{"formula": "Mg4IrCu3", "sg": "P4/mmm", "case": "neutral antisite copper on the iridium sublattice, 32-atom cell", "xc": "PBEsol", "density of states within about 0.4 eV of the Fermi level [states/eV per atom]": 0.352}
{"formula": "lead(II) selenide (PbSe)", "sg": "P-3m1", "case": "neutral antisite selenium on the lead sublattice, 36-atom cell, Pb-rich", "xc": "PET-OMat-S (machine-learned potential)", "remark": "doubtful: the cell's symmetry or starting geometry may have kept it from a lower structure", "defect formation energy [eV]": 3.88}
{"formula": "Ca2ScOsO6", "sg": "P21/c", "case": "Y substituting for Sc, 1 in 4", "xc": "r2SCAN", "remark": "not the ground state; doubtful: differences from other cells or methods may come from unequal k-meshes, smearings or other settings", "largest spin moment on one atom [μB]": 1.374}
{"formula": "Mg5Cu4Zn (1 0 1) surface", "sg": "P4/mmm", "case": "9.2 Å film", "xc": "PBEsol", "density of states within about 0.2 eV of the Fermi level [states/eV per atom]": 0.359}
{"formula": "PtGeSe", "sg": "Pca21", "xc": "r2SCAN0", "calculated band gap [eV]": 1.85}
{"formula": "Ta2WMn", "sg": "Pmma", "xc": "LDA", "density of states within about 0.2 eV of the Fermi level [states/eV per atom]": 0.557}
{"formula": "L12 Ni3Ge (3 1 1) surface", "sg": "Pm-3m", "case": "5.3 Å film", "xc": "r2SCAN", "surface energy [J/m²]": 2.22}
{"formula": "HfSn2S2Se4", "sg": "Cm", "xc": "r2SCAN+D3(BJ)", "remark": "doubtful: it includes the strain energy of another functional's geometry", "energy of formation [eV per atom]": -0.85}
{"formula": "CaCu2Si (10-10) surface", "sg": "R-3m", "case": "7.1 Å film", "xc": "HSE06", "remark": "doubtful: it includes the strain energy of another functional's geometry", "surface energy [J/m²]": 1.30}
{"formula": "Mg4Rh2PtAu (10-10) surface", "sg": "R-3m", "case": "6.4 Å film", "xc": "HSE06", "remark": "doubtful: it includes the strain energy of another functional's geometry", "surface energy [J/m²]": 1.69}
{"formula": "Ni3Si", "sg": "Pm-3m", "xc": "HSE06", "density of states within about 0.4 eV of the Fermi level [states/eV per atom]": 0.407}
{"formula": "RbMgCl3", "sg": "Pm-3m", "case": "neutral Cl vacancy, 40-atom cell", "xc": "PBEsol", "net spin moment of the cell [μB]": 1, "largest spin moment on one atom [μB]": 0.065}